Computed values

Compound; Symmetry; Method; Remark; Result
Zn₂Fe₆CN; C2/m, monoclinic; r2SCAN; -; "iron 3d density of states at the Fermi energy per eV per iron atom 0.74; zinc 3d density of states at the Fermi energy per eV per zinc atom 0.011; carbon 2p density of states at the Fermi energy per eV per carbon atom 0.067; nitrogen 2p density of states at the Fermi energy per eV per nitrogen atom 0.078"
Ag₄Pd₂Ca; I4/mmm, tetragonal; r2SCAN; -; "average partial charge on calcium by Bader partitioning 1.44 e; average partial charge on palladium by Bader partitioning -0.32 e; average partial charge on silver by Bader partitioning -0.20 e"
RhSrO₃; Cmcm, orthorhombic; r2SCAN; -; "minimum Rh–O interatomic distance 1.98 Å; minimum Sr–O interatomic distance 2.48 Å"
PaBiSrO₂; I4mm, tetragonal; r2SCAN; -; "electric field gradient (EFG) Vzz at strontium nuclei -1.85 ×10²¹ V/m²; η of the EFG at Sr 0.00; absolute value of the nuclear quadrupole coupling constant of strontium 13.6 MHz; highest nuclear quadrupole resonance frequency of strontium 2.27 MHz; electric field gradient (EFG) Vzz at bismuth nuclei -19.1 ×10²¹ V/m²; η of the EFG at Bi 0.00"
Tl3SmBi2S6; C2/m; HSE06; 4f levels left out; computed energy band gap 1.5 eV
HgC₁₀N₂H₈Br₂; Cmmm, orthorhombic; r2SCAN+rVV10 shifted to the HSE06 gap; -; "na(589 nm) 2.13; RI at 589 nm (along b) 2.09; index of refraction for c-polarized light (589 nm) 1.75"
LuNi5Sn; Pnma; r2SCAN; -; "electric field gradient (EFG) Vzz at lutetium nuclei 9.98 ×10²¹ V/m²; η of the EFG at Lu 0.07; absolute value of the nuclear quadrupole coupling constant of lutetium 842 MHz; highest nuclear quadrupole resonance frequency of lutetium 180 MHz; electric field gradient (EFG) Vzz at tin nuclei -7.24 ×10²¹ V/m²; η of the EFG at Sn 0.88"
HgCeTlSe₃; Cmcm, orthorhombic; r2SCAN+rVV10; -; "average partial charge on thallium by Bader partitioning 0.62 e; average partial charge on cerium by Bader partitioning 1.79 e; average partial charge on mercury by Bader partitioning 0.21 e; average partial charge on selenium by Bader partitioning -0.87 e"
ZrCaRbF₇; Cmcm, orthorhombic; HSE06; -; computed energy band gap 8.4 eV
Ni3IrZn4; Pmmm; r2SCAN; -; bulk elastic modulus 185 GPa
MnSbPoO₆; Cc, monoclinic; r2SCAN+U; -; "electric field gradient (EFG) Vzz at manganese nuclei -3.77 ×10²¹ V/m²; η of the EFG at Mn 0.72; absolute value of the nuclear quadrupole coupling constant of manganese 30.1 MHz; highest nuclear quadrupole resonance frequency of manganese 8.33 MHz; electric field gradient (EFG) Vzz at antimony nuclei 7.90 ×10²¹ V/m²; η of the EFG at Sb 0.25"
ordered Zr₀.₅Ti₀.₅As; P6̄m2, hexagonal; r2SCAN; -; "volume-normalised absorption cross-section of a small spherical particle in water over 400–700 nm 15 μm²/μm³; volume-normalised absorption cross-section of a small spherical particle in water over 700–1350 nm 5.7 μm²/μm³"